First-principles data

[HSE03] PbSnSSe (space group R3m): theoretical smallest direct gap = 0.322 eV
[PBE+D3] GeSiO4 (space group Pc): theoretical smallest direct gap = 4.647 eV
[HSE06@PBE] scotlandite (lead sulfite), (010) surface, t_film = 5.3 Å: theoretical smallest direct gap = 4.518 eV
[HSE06@PBE] (101) bismuth oxyselenide surface (space group I4/mmm), t_film = 3.7 Å: theoretical smallest direct gap = 2.832 eV